Task: estimate the PBEsol on HSE06 geometries result for a defect pair of a missing arsenic atom and a beryllium-on-gallium substitution in gallium arsenide (GaAs) (spin-1/2 center with charge -1, near-Cs symmetry) (remark: this charge is never the stable one).
Answer: total arsenic spin population 0.37 electrons, total beryllium spin population 0.00 electrons and total gallium spin population 0.63 electrons